Computed values

diamond cubic Si, Zr_{i} defect, charge 0, spin 1, about C3v symmetry, nucleus: Si with 4 Si at 2.31 to 2.35 Å, 4.84 Å from the atom with the most spin, mean of 3 alike / DD-PBE0 on HSE06 geometries (remark: the ground state is unsure; not fully relaxed) / net spin on the atom (in its Voronoi cell): 0.015 electrons
4H-SiC (space group No. 186), Y_{Si} defect, 4H polytype, charge 0, spin 1/2, on the quasi-cubic site of Si, about Cs symmetry, nucleus: C with 3 Si at 1.81 to 1.83 Å and 1 Y at 2.20 Å, 3.77 Å from the atom with the most spin, mean of 2 alike / r2SCAN on HSE06 geometries / net spin on the atom (in its Voronoi cell): 0.048 electrons